Calculated properties

hexagonal HfZrGe (space group P-62m); r2SCAN meta-GGA; wavelength (dip in reflectance) 410 nm; reflectance (dip in reflectance) 36 %
Sr2TaO3N (space group Cmcm); r2SCAN meta-GGA; elastic constant (C11) 246 GPa; elastic constant (C12) 95.6 GPa; elastic constant (C13) 84.0 GPa; elastic constant (C22) 233 GPa; elastic constant (C23) 78.6 GPa; elastic constant (C33) 257 GPa
hexagonal YbHgSn (space group P63mc); r2SCAN meta-GGA; resistivity times mean free path along worst axis 93.3 ×10⁻¹⁶ Ω m²
Zr5ZnSb9 (space group P4/n); r2SCAN meta-GGA; electrons per atom (filled shells, Zr 4d) 3.2; band centre from the Fermi level (filled shells, Zr 4d) -2.18 eV; electrons per atom (filled shells, Zn 3d) 9.9; band centre from the Fermi level (filled shells, Zn 3d) -7.74 eV; electrons per atom (filled shells, Sb 5s) 1.6; band centre from the Fermi level (filled shells, Sb 5s) -9.55 eV